{"compound": "amorphous In-Zn oxide (In:Zn = 5:1)", "system": "O atom (bonded to 4 In at 2.17 to 2.24 Å), defect-free, quenched sample 3", "method": "LAK on r²SCAN geometries", "remark": "such values missed their lab check; a learned potential made the glass", "¹⁷O quadrupolar coupling constant C_Q [MHz]": 1.58}
{"compound": "HfZrO4", "space_group": "Pc", "system": "Ga on Hf's site next to La on Zr's site, polar orthorhombic phase, Hf and Zr in alternate (001) planes, charge -1, spin 1/2, about C1 symmetry, nucleus: O with 1 Hf at 2.12 Å, 1 O at 2.13 Å and 2 Zr at 2.15 to 2.19 Å, with the most spin", "method": "PBEsol on HSE06 geometries", "remark": "this charge is never the stable one", "¹⁷O A_iso [MHz]": -43.7, "anisotropic part b of the ¹⁷O hyperfine interaction (A∥ = a_iso + 2b) [MHz]": -70.3, "¹⁷O quadrupole coupling constant [MHz]": -5.96, "∫(ρ↑ − ρ↓) dV over the atom's Voronoi cell [electrons]": 0.439}
{"compound": "amorphous InGaZnO4 (cooled at 270 K/ps)", "system": "O atom (neighbours In at 2.03 Å (which has 5 O), In at 2.15 Å (5 O), In at 2.28 Å (6 O)), defect-free, quenched sample 8, 1 eV broadening, energy scale calibrated to ZnO's measured peak", "method": "LAK with a full core hole on r²SCAN geometries", "remark": "such values missed their lab check; a learned potential made the glass", "O K-edge absorption onset at a cross section of 0.25 Mb [eV]": 530.92, "center of mass of the O K-edge XAS spectrum between 528 and 548 eV [eV]": 538.25, "energy position of peak 1 of 4 in the O K-edge X-ray absorption near-edge structure [eV]": 532.9, "O K-edge absorption peak energy (2nd of 4 peaks) [eV]": 537.7, "O K-edge absorption peak energy (3rd of 4 peaks) [eV]": 542.0, "4th peak energy in O K-XANES (of 4 peaks) [eV]": 545.7}
{"compound": "reaction Hf(CH3O)(MeCp)2N* → Hf(CH3O)(MeCp)2* + N* on Hf/N-terminated HfN(100)", "method": "RPBE//rev-vdW-DF2", "E_a from the adsorbed reactant [eV]": 2.95}
{"compound": "bare (110)-oriented RuAl surface", "system": "ordered monolayer of the thiol C12H26S (R-SH → RS* + ½ H2, R = dodecyl), 5.32 molecules per nm², 2 per cell", "method": "rev-vdW-DF2", "remark": "r2SCAN+rVV10's magnetism here may be an artefact", "number of gauche torsions along the tails, N_g [per cell]": 0, "mean number of surface anchoring bonds [per molecule]": 2, "average S(molecule)–Ru(surface) bond distance [Å]": 2.35}
{"compound": "amorphous In-Ga-Zn-O (In:Ga:Zn = 2:1:1)", "system": "H atom (neighbours In at 1.73 Å (which has 4 O); nearest O at 2.47 and 2.52 Å) at an O vacancy with one H 2.9 Å away (charge -1; as H on metal; the missing O was bonded to 2 In, 1 Ga and 1 Zn; the metals nearest to the vacant site are Ga at 1.6 Å, In at 1.9 Å, Zn at 2.3 Å, In at 2.3 Å and Zn at 3.0 Å)", "method": "LAK on r²SCAN geometries", "remark": "such values missed their lab check, which had only other elements; a learned potential made the glass; it may ionize in a larger cell; metals trap two of the electrons, and in HSE06 such forms are almost never as stable as charge +1", "electric quadrupole coupling constant C_Q of the ²H nucleus [MHz]": 0.063, "EFG asymmetry parameter η": 0.09}
{"compound": "2H-MoSe2 (space group P63/mmc) with Te replacing 1% of the Se atoms (3.2×10²⁰ cm⁻³)", "system": "bulk layered crystal, periodic array of neutral dopants, at the undoped r2SCAN+rVV10 lattice, no spin-orbit coupling", "method": "r²SCAN on r²SCAN+rVV10 geometries", "remark": "not checked against measurements", "change in VBM energy due to doping, with the host atom cores as reference [eV]": 0.001, "spectral weight retained by the valence band edge [%]": 100, "fraction of the valence band edge state on tellurium [%]": 0.3, "change in CBM energy due to doping, with the host atom cores as reference [eV]": -0.007, "conduction-band-edge spectral weight after doping [%]": 99, "tellurium character of the conduction band edge [%]": 0.5}
{"compound": "MgO", "space_group": "Fm-3m", "system": "B on Mg's site next to interstitial H, charge +1, spin 1/2, about Cs symmetry, nucleus: H with 1 O at 1.15 Å, part of the defect, 1.56 Å from the atom with the most spin", "method": "DD-PBE0 on HSE06 geometries", "remark": "this charge is never the stable one", "isotropic hyperfine constant a of the ¹H nucleus [MHz]": 184, "electron–nuclear dipolar coupling A_dip of ¹H (A∥ = A_iso + 2A_dip) [MHz]": 45.2, "∫(ρ↑ − ρ↓) dV over the atom's Voronoi cell [electrons]": 0.268}
{"compound": "amorphous In-Ga-Zn oxide (In:Ga:Zn = 5:1:6)", "system": "O atom (bonded to 3 In and 1 Zn; 2.63 Å from the defect) at an O vacancy holding two H (charge +2; as one H on metal and a hydroxyl; the missing O was bonded to 4 Zn; nearest metals Zn at 1.9 Å, Zn at 1.9 Å, Zn at 2.0 Å, Zn at 2.0 Å and Ga at 3.6 Å)", "method": "r2SCAN meta-GGA", "remark": "such values missed their lab check; a learned potential made the glass", "¹⁷O quadrupolar coupling constant C_Q [MHz]": 4.08, "EFG asymmetry parameter η": 0.50}
{"compound": "amorphous GeSe network", "system": "reaction Ge-Se + CH3OH → Ge-OCH3 + H-Se of one molecule with one Ge-Se bond, at one 2.58 Å bond picked as typical, with the attacked Ge bonded to 2 Se and 1 Ge, and the leaving Se to 3 Ge at angles of 92° and 93° to the bond", "method": "rev-vdW-DF2 on r²SCAN+rVV10 geometries", "remark": "barely checked against measurements; a learned potential made the glass; other bonds change too; probably about 0.2 eV too low, to judge by coupled cluster on molecules; includes a lasting rearrangement of the glass", "transition state energy E_TS (referenced to the free gas and pristine glass) [eV]": 1.78}
{"compound": "(CH3)2NNH2 on F-precovered Ru(0001) (11.8 F/nm²)", "system": "1.02 nm² cell", "method": "rev-vdW-DF2", "net charge of the adsorbed species by Bader analysis [e]": 0.82, "work function change upon adsorption, ΔΦ [eV]": -1.82, "highest-frequency harmonic mode of the adsorbate [cm^-1]": 3143}
{"compound": "the reaction CH3N(CH3)CH(O)CHN(CH3)CH3* → CH3N(CH2)CHCH(O)N(CH3)CH3* + H* on Co(0001)", "method": "harmonic transition-state theory on RPBE//rev-vdW-DF2", "log10 k_f(200 °C) in s⁻¹": 4.2, "log10 k_f(300 °C) in s⁻¹": 5.7, "log10 k_f(400 °C) in s⁻¹": 6.8, "300 °C reverse rate constant per site at unit coverages, log10(k/s⁻¹)": 4.8}